Calculated properties

An H atom (of a hydroxyl; nearest O at 0.970 and 2.29 Å; its O has Zn at 1.99 Å (which has 4 O), Ga at 2.07 Å (5 O), In at 2.22 Å (3 O)) at interstitial H (charge -1; as a hydroxyl; nearest metals Zn at 2.5 Å, Ga at 2.6 Å, In at 2.7 Å, Zn at 2.8 Å and Ga at 3.0 Å) in a-InGaZnO₄ at a low density of 5.53 g/cm³ was studied in LAK on r2SCAN geometries (remark: such values missed their lab check, which had only other elements; a learned potential made the glass; the structure isn't a minimum in HSE06; metals trap two of the electrons, and in HSE06 such forms are almost never as stable as charge +1; includes a lasting rearrangement of the glass), where its quadrupole coupling C_Q of ²H equals 0.284 MHz and its field-gradient asymmetry η equals 0.01. Substitutional Lu on the Hf site in ferroelectric orthorhombic HfO₂ (spin magnetic moments of 1 and 0 μB in charge states 0 and -1, respectively) was studied in r²SCAN (remark: the same atoms are lower as another defect; from an extrapolated curve; such barriers missed their lab check, and real ones can be far lower), where its classical capture barrier from the configuration-coordinate curves (hole capture at charge -1) equals 0.14 eV and its Marcus capture barrier (hole capture at charge -1) equals 0.16 eV. Within ωB97M-V/SMD//B3LYP-D4 with 12 explicit outer waters and a learned potential's vibrations, the aqueous conversion of [In(C6H8N3O2)(H2O)3]²⁺ (octahedral, singlet, ligand bound by 1 amine N, 1 carboxyl O and 1 ring N, protonated at ring N) to [In(C6H8N3O2)(H2O)4]²⁺ (pentagonal bipyramidal, singlet, ligand bound by 1 amine N, 1 carboxyl O and 1 ring N, protonated at ring N) (balanced by liquid water; ligand, in any protonation state: L-histidinate) (remark: not checked against measurements; unsure by about 10 kJ/mol; a structure keeps a stray imaginary mode) is found to have a standard Gibbs energy change at 25 °C of 11.0 kJ/mol. Within optB88-vdW//rev-vdW-DF2, hydrogenation of the surface acac ligand to Hacac* by HCOOH*, leaving HCOO*, on Rh(211) (Hacac: acetylacetone (enol), acac: acetylacetonate) (remark: the same calculation in rev-vdW-DF2 missed its lab check; the saddle has no imaginary mode on a rigid slab; the barrier may be too low, as DFT didn't follow the whole path; the saddle is mainly another motion than the bond's breaking) is found to have an activation barrier from the separately adsorbed reactants of 0.12 eV. W_2 on ML 1T-HfS₂ (most stable configuration found, no reaction with the surface) was studied in PBEsol (remark: the same calculation in r2SCAN+rVV10 missed its lab check; rests on an intact structure that is metastable against reacting with the surface), where its binding energy per atom against isolated adatoms (positive if bound) equals -0.48 eV, its energy to detach one atom as an isolated adatom equals -0.95 eV, its energy per atom relative to the bulk metal equals 3.94 eV and its binding energy per atom against free atoms (positive if bound) equals 5.20 eV. Si-terminated ZrSi₂(021) with one Si atom in the surface plane replaced by B (axes c < a < b) was studied in BEEF-vdW on rescaled rev-vdW-DF2 geometries (remark: the same calculation in rev-vdW-DF2 missed its lab check on pure metals), where its substitution energy (B taken from gaseous BH3 minus 3/2 H2, Si returned to solid Si) equals 0.30 eV and its segregation energy (from the like site 5.6 Å deep, negative if this site is favored) equals 0.63 eV. The band of the antisymmetric Si-Cl stretch of Cl bonded to Si (mixed with the skeletal bend at Si bonded to C, two Cl and O; one mode per cell) at the reacting site after the step O-H* + Si(nPr)Cl3 → O-Si(nPr)Cl2* + HCl on amorphous SiO2 with 4.1 OH per nm² (1.5 nm² cell) was studied in PBEsol (remark: such values missed their lab check in r2SCAN+rVV10; one small patch, and a learned potential made the glass; the product may have lower forms), where its harmonic wavenumber equals 554 cm-1. gaseous SiMe2(SH) (name: dimethyl(sulfanyl)silicon) was studied in binary-encounter-Bethe (BEB) theory on Hartree-Fock orbitals with an ωB97M-V threshold (remark: not checked against measurements), where its electron-impact ionization rate coefficient (Maxwellian electrons, kT = 2 eV) equals 7.4e-16 m³/s, its electron-impact ionization rate coefficient (Maxwellian electrons, kT = 3 eV) equals 4.3e-15 m³/s, its electron-impact ionization rate coefficient (Maxwellian electrons, kT = 5 eV) equals 2.3e-14 m³/s and its electron-impact ionization rate coefficient (Maxwellian electrons, kT = 10 eV) equals 1e-13 m³/s.